Simulation summary

According to r2SCAN meta-GGA, an O atom (bonded to 1 In and 2 Ga; to 1 In and 3 Ga without the defect; 2.04 Å from the defect) at interstitial H (charge -1; as a hydroxyl; nearest metals Ga at 2.4 Å, Ga at 2.6 Å, Ga at 2.7 Å, Ga at 2.7 Å and Ga at 2.8 Å) in amorphous In-Ga oxide (In:Ga = 1:5) (remark: not checked against measurements; a learned potential made the glass; metals trap two of the electrons, and in HSE06 such forms are almost never as stable as charge +1; without the cell's charged background, about 0.2 eV higher per unit of positive charge; with the core hole its sign may differ) has an O 1s binding energy shift in the initial-state approximation, relative to the O mean in the pristine film of 0.21 eV and a ΔE_B(O 1s, initial state) with respect to the same site in the defect-free cell of -0.60 eV.
At the B3LYP-D4/C-PCM level, the second intermediate in the aqueous cleavage of the Si-N bond of Si(NH2)2(OH)-NHSiH3 (a cluster model of silicon nitride) by F⁻ (4 further explicit waters, etchant at 1 mol/L, associative path; at this point: adduct) shows a distance between the central Si and the leaving N of 2.105 Å, a Si-F bond length (entering group) of 1.712 Å and an angle between the newly bound group and the leaving group at the reaction center of 178 deg.
According to r2SCAN on PBEsol geometries, non-crystalline Ta45C30N25 (structure obtained by quenching the liquid) (remark: some light atoms bonded to each other; a learned potential made the glass) has a density of states at the Fermi level of 0.28 states/(eV atom).
According to RPBE, diffusion of rhenium along the Σ3 (112)[1-10] symmetrical tilt grain boundary in body-centered cubic tungsten (remark: the same calculation in r2SCAN missed its lab check) has a migration energy of the Re–vacancy pair on W sites along [1-10] of 1.66 eV and a migration energy of the Re–vacancy pair on W sites along [11-1] of 1.51 eV.
At the r2SCAN ΔSCF on r2SCAN+rVV10 geometries level, a Si atom (in a molecule with no bond to the surface; bonded to 2 N and 2 C) of intact adsorbed SiMe2(NMe2)2 on Ru(0001), with a full layer of H in fcc hollows (coverage 0.99 per nm²) (remark: its lab check passed, but had no case like this; at best metastable, as a reacted form is lower; the hole is probably overscreened in this small cell) shows an E_B(Si 2p3/2) (E_F = 0, calibrated to one experimental line) of 100.69 eV.
According to HSE06 hybrid DFT, F_i defect in amorphous In-Zn oxide, cation ratio In:Zn = 1:1 (mean across sites) (remark: a learned potential made the glass; not checked against measurements; a lower hop is often missed; one hop doesn't show how mobile it is) has a minimum E_a for a single F hop (q = -1) of 0.97 eV.
According to r2SCAN meta-GGA, the chlorine-vacancy pair (Cl_C–V_Si) in 4H-SiC (hexagonal Si site plus cubic (k) C site, M(q = +2) = 1 μ_B, M(q = +1) = 2 μ_B) (remark: the spin is unsure; may be a broken-symmetry spin state; such barriers missed their lab check, and real ones can be far lower) has a classical hole trapping barrier from configuration-coordinate potential energy curves, defect charge +1 before capture of 0.03 eV and a Marcus barrier height for hole trapping at the defect with charge +1 of 0.03 eV.
At the r2SCAN+rVV10 with spin–orbit coupling level, substitutional CH on the S site in freestanding single-layer 1T-ZrS2 (remark: such values missed their lab check) shows a (+2/+1) level relative to the valence band maximum of -0.62 eV, a (+2/+1) level's depth below the conduction band minimum of 2.12 eV, a Fermi-level position of the +2/+1 charge-state transition, with the vacuum level as zero of -7.38 eV, a (+1/-1) level relative to the valence band maximum of 0.53 eV, a (+1/-1) level's depth below the conduction band minimum of 0.97 eV and a Fermi-level position of the +1/-1 charge-state transition, with the vacuum level as zero of -6.23 eV.
According to binary-encounter-Bethe (BEB) theory on G0W0 levels//ωB97X-D3(BJ), gaseous Al(OEt)2 (name: diethoxoaluminium) (remark: not checked against measurements) has a total electron-impact ionization cross section Q_ion(70 eV) of 18.3 Å², a total electron-impact ionization cross section Q_ion(100 eV) of 17.9 Å², a total electron-impact ionization cross section Q_ion(200 eV) of 14.3 Å², a total electron-impact ionization cross section Q_ion(500 eV) of 8.45 Å² and a total electron-impact ionization cross section Q_ion(1000 eV) of 5.13 Å².
According to RPBE on r2SCAN geometries, a tin-for-titanium substitution (Sn_Ti) in Ti2AlN (space group P63/mmc) (remark: not checked against measurements) has a solution energy of Sn relative to bulk Sn and bulk Ti of 3.76 eV.
According to DFT (PBEsol), a 4-atom bismuth nucleus on the clean GaN(10-10) surface (without surface reaction) (remark: the same calculation in r2SCAN+rVV10 missed its lab check) has a relative energy of the upright or heaped isomer with respect to the flat-lying isomer of 0.82 eV.
According to HSE06 hybrid DFT, Cl on O's site next to interstitial F in monoclinic ZrO2 (space group P21/c) (charge +1, spin 1/2, on the O site with 3 Zr at a mean 2.09 Å, about C1 symmetry, nucleus: Zr with 7 O at 2.04 to 2.36 Å and 1 Cl at 2.92 Å, 2.18 Å from the atom with the most spin) (remark: this charge is never the stable one) has a quadrupolar coupling constant of ⁹¹Zr of 25.6 MHz, a nuclear quadrupole coupling asymmetry η of 0.62, a net spin within the atom's Voronoi cell of -0.013 electrons, a s-orbital spin population in the atom's PAW sphere of -0.002 electrons, a PAW-sphere p spin population of the atom of -0.001 electrons and an integrated d spin density inside the atomic PAW sphere of -0.009 electrons.
At the r2SCAN meta-GGA level, an excess fluorine atom in a-Hf41Si11N48 (averaged over supercells, most stable site in each) (remark: a most stable site has a host atom moved to another place, and a lower one may have been missed; a learned potential made the glass) shows a closest host-atom distance from F of 2.08 Å and a number of nearest neighbors of F of 2.
At the PBEsol on HSE06 geometries level, the chlorine-yttrium pair (Cl_O–Y_Al) in alpha-Al2O3 (space group R-3c) (charge +2, spin 1/2, about C1 symmetry, nucleus: O with 4 Al at 1.87 to 2.01 Å, 2.47 Å from the atom with the most spin) shows an isotropic ¹⁷O HFCC of -7.98 MHz, a uniaxial hyperfine constant b of the oxygen-17 nucleus (A∥ = a + 2b) of -19.9 MHz and a net spin within the atom's Voronoi cell of 0.122 electrons.
According to PBEsol on HSE06 geometries, an O vacancy (charge +2; 2.7 Å into the amorphous HfO2 from the interface; nearest its centre are O at 1.0 Å, Hf at 2.2 Å and Hf at 2.3 Å) in a stack of HfO2-covered Si(001) (remark: atoms' shifts narrowly missed their lab check; one small model of the interface; includes a wider rearrangement of the stack; atoms move off their sites) has a defect-induced initial-state Hf 4f core-level shift for one atom 2.8 Å from the defect center of 0.67 eV, a defect-induced ΔE_B(O 1s) (initial state, one atom 2.9 Å from the defect center, 3rd highest of 3 distinct values there) of 0.21 eV, a defect-induced initial-state O 1s binding-energy shift for one atom 2.9 Å from the defect center (2nd highest value among 3 site types at that distance) of 0.28 eV, an initial-state ΔBE(O 1s) due to the defect (single atom, highest ΔBE of 3 site types 2.9 Å from defect center) of 0.49 eV, a defect-induced initial-state Hf 4f core-level shift for one atom 3.0 Å from the defect center of 0.24 eV and a defect-induced initial-state O 1s core-level shift for one atom 3.0 Å from the defect center of 0.25 eV.
According to rev-vdW-DF2, an ordered monolayer of the phosphonic acid C11H26NO3P (R-PO(OH)2 → RPO3H* + H*, R = 11-aminoundecyl, H* on a surface anion) on bare (001)-oriented monoclinic HfO2 surface (2.53 molecules/nm², 2 per cell) (remark: not checked against measurements; the surface may rebuild to a lower form; protons moved, so the layer isn't quite the equation's product; includes a rearrangement of the surface) has a reaction energy per molecule relative to the uncoated surface and gas-phase molecules (negative = favorable) of -4.60 eV and a ΔE_rxn per unit area (vs uncoated surface + gas, negative if exothermic) of -11.6 eV/nm².
According to B3LYP-D4/C-PCM, the second intermediate in the aqueous cleavage of the Si-H bond of Si(OH)-H on an edge of a ten-atom cage cut from silicon and capped with H, as on a (100) face (a cluster model of silicon) by water (helped by NH3) (3 further explicit waters, etchant at 1 mol/L, associative path; at this point: with the bond broken and a new group on the center) has a distance between the central Si and the leaving H of 3.460 Å.
At the LAK on r2SCAN geometries level, an O atom (neighbours Zn at 2.06 Å (which has 4 O), In at 2.17 Å (5 O), In at 2.18 Å (6 O), In at 2.18 Å (5 O); 3.25 Å from the defect) at an O vacancy (charge 0; the missing O was bonded to 3 In and 1 Zn; nearest metals In at 1.6 Å, Zn at 1.8 Å, In at 2.0 Å, In at 2.9 Å and In at 3.7 Å) in amorphous indium zinc oxide with an atomic In:Zn ratio of 2:1 (remark: such values missed their lab check; a learned potential made the glass; includes a lasting rearrangement of the glass; the sign means little, as η is near 1) shows a C_Q(¹⁷O) of -1.04 MHz and an asymmetry parameter of the nuclear quadrupole interaction of 0.96.
According to r2SCAN meta-GGA, an O atom (bonded to 3 In at 2.07 to 2.11 Å) (the lower in coupling of 2 such) in non-crystalline In2O3 (pristine structure from quench run 7) (remark: such values missed their lab check; a learned potential made the glass) has a C_Q(¹⁷O) of 4.75 MHz and an asymmetry parameter of the nuclear quadrupole interaction of 0.38.
At the r2SCAN ΔSCF on r2SCAN+rVV10 geometries level, an N atom (in C6H18N3Sn; bonded to 2 C and Sn) of reacted Sn(NMe2)4 (split into C6H18N3Sn (on Al) and C2H6N (on Al)) on clean Al(111) surface (adsorbed at a surface density of 0.91 × 10¹⁴ per cm²) (remark: its lab check passed, but had no case like this; other products may be lower; the hole is probably overscreened in this small cell; a charge-transfer final state, so the main line may lie higher) shows an E_B(N 1s) (E_F = 0, calibrated to one experimental line) of 397.72 eV.
According to HSE06 hybrid DFT, oxygen vacancy near the HfO2/GaAs(110) interface (0.8 Å into the amorphous HfO2 from interface 1, the upper (110) face of GaAs against HfO2, at a site bonded to 1 Ga + 2 Hf) (remark: one site in one model; one charge is only metastable; a lower structure may be missing; this method missed its lab check) has a thermodynamic transition level ε(+2/0) relative to the valence band maximum of amorphous HfO2 of 3.26 eV and a trap level (+2/0) below E_C of a-HfO2 of 2.29 eV.
According to rev-vdW-DF2, an ordered monolayer of the phosphonic acid C6H6F9O3P (R-PO(OH)2 → RPO3H* + H*, R = 1H,1H,2H,2H-perfluorohexyl, H* on a surface anion) on bare rutile TiO2(110) (3.49 molecules per nm², 2 per cell) (remark: sensitive to the slab's thickness; protons moved, so the layer isn't quite the equation's product) has a number of gauche defects in the tails of 0 per cell, a mean number of adsorbate–substrate bonds of 1.5 per molecule and an average O–Ti bond length (molecule–surface) of 2.07 Å.
According to r2SCAN+rVV10, a vacancy of Sn beside an adatom of H in free-standing monolayer 1T-SnS2 (remark: a lower bound, as the guest's own compounds aren't counted; not checked against measurements) has an E_form of the neutral defect, Sn-rich, H reference: H2 gas of 3.88 eV and an E_form of the neutral defect, S-rich, H reference: H2 gas of 2.50 eV.
According to PBE0-D3(BJ)/SMD//B3LYP-D4, the aqueous cleavage of the Si-N bond of SiF3-NHSi(CH3)3 (a cluster model of SiCN) by H3PO4 (3 further explicit waters, etchant at 1 mol/L, associative path) (remark: this method missed its lab check; rough, as its top isn't a saddle; ωB97M-V's Si-N barriers are far below those from measured etch rates) has a Gibbs free energy of activation ΔG‡ at 25 °C for the greatest climb from the reactants or any previously reached minimum of 63.4 kJ mol⁻¹ and a log10 of the Eyring rate constant per bond (s⁻¹) at 25 °C and 1 M etchant of 1.7.
At the r2SCAN meta-GGA level, an Ni atom inserted into amorphous Si2N2O (net charge +1, Fermi energy at midgap, cell average over ground-state sites) (remark: not checked against measurements; a learned potential made the glass; the guest binds to a flaw of the glass in some cells) shows an insertion energy relative to bulk Ni of 2.10 eV and a formation energy with μ_Ni set to the energy of an isolated Ni atom of -2.49 eV.
At the r2SCAN ΔSCF on r2SCAN+rVV10 geometries level, an N atom (in C16H41HfN4; bonded to 2 C and Hf; N-C 1.45 to 1.46 Å, N-Hf 2.03 Å; one of 2 alike) of reacted Hf(NEt2)4 (turned into C16H41HfN4 (with H from the slab, on O)) on α-cristobalite SiO2(101) with 4.9 single silanols per nm² (coverage 0.61 per nm²) (remark: not checked against measurements; other products may be lower) shows a N 1s core-level shift (CLS) vs. N bonded to 2 C and Hf in gas-phase TDEAH of -0.16 eV and an initial-state part of the N 1s shift (relative to N bonded to 2 C and Hf in gaseous Hf(NEt2)4) of 0.38 eV.
According to r2SCAN with HSE06 band edges, an argon interstitial (Ar_i) in FeSi-type RuSi (space group P213) (best-case growth conditions for incorporation, μ_Ar = 0 eV with the elemental standard state as zero) (remark: an unsure finite-size correction; a lower state may be missing; not checked against measurements) has a formation energy at the VBM for charge state +2 of 11.86 eV, a formation energy at the VBM for charge state +1 of 12.28 eV, a formation energy at the VBM for charge state 0 of 12.87 eV and a ΔH_f (E_F = E_VBM + E_g/2) of 12.60 eV.
According to r2SCAN meta-GGA, an Sn atom inserted into amorphous W36Si14N50 (seeded in the largest open-volume sites and relaxed, site-averaged) (remark: a learned potential made the glass) has a Bader charge of Sn at its equilibrium site of 1.02 e, a Bader atomic volume of Sn in the relaxed resting position of 19.0 Å3, a magnetic moment of Sn at rest (not at a saddle point) of 0 μ_B and a nearest-neighbour distance from Sn at its equilibrium position of 2.22 Å.
According to a mean-field microkinetic model on optB88-vdW//rev-vdW-DF2 (worse than guessing on published processes), Pt growth on Pt(111) by thermal ALD, half-cycle A: PtF6, half-cycle B: SiH4 (doses: 10 Pa for 2 s then 100 Pa for 10 s, with 5 s purges) (remark: this model missed its lab check; some by-products' volatility is assumed; saturation is unsure, as dense layers rebuild the surface; no growth of Pt, with solid Si favoured; that may be false, as this functional puts deposition too far uphill) has a net Pt growth per cycle at 100 °C of 0.00 atoms/nm².
According to harmonic transition-state theory on optB88-vdW//rev-vdW-DF2, the reaction SiH3Cl* → SiH2Cl* + H* on Ni/Si-terminated NiSi(111) precovered with 1.3 iPr-amd per nm² (1.54 nm² cell, iPr-amd: N,N'-diisopropylacetamidinate) (remark: the same calculation in rev-vdW-DF2 missed its lab check on clean surfaces' barriers; an adsorbed state may be short-lived; getting through the layer probably has a higher barrier; no saddle, as the path falls straight to the products) has a 200 °C forward rate constant, log10(k/s⁻¹) of 8.4, a 300 °C forward rate constant, log10(k/s⁻¹) of 8.9 and a 400 °C forward rate constant, log10(k/s⁻¹) of 9.2.
At the r2SCAN meta-GGA level, a Ga atom (bonded to 4 O; 2.62 Å from the defect) at interstitial H (charge -1; as a hydroxyl; nearest metals Ga at 2.3 Å, Ga at 2.5 Å, In at 2.6 Å, Ga at 2.6 Å and In at 2.9 Å) in amorphous indium gallium oxide with an atomic In:Ga ratio of 1:1 (remark: not checked against measurements; a learned potential made the glass; metals trap two of the electrons, and in HSE06 such forms are almost never as stable as charge +1; includes a lasting rearrangement of the glass; without the cell's charged background, about 0.2 eV higher per unit of positive charge; with the core hole its sign may differ) shows a Ga 1s binding energy shift in the initial-state approximation, relative to the Ga mean in the pristine film of 0.20 eV and a ΔE_B(Ga 1s, initial state) with respect to the same site in the defect-free cell of 0.20 eV.
At the RPBE//r2SCAN+rVV10 level, the etch step (*Si)(*SiH)Si(OH)2 + OH(g) → (*SiH)Si(OH)3 + *Si• (OH• breaking the Si-Si back bond; once the site has reacted with 1 H2O) on Si(110) whose top-layer Si atoms each carry one H (1.25 nm² surface cell) (remark: not checked against measurements) shows a reaction energy with the separated reactants as the zero of energy of -3.45 eV.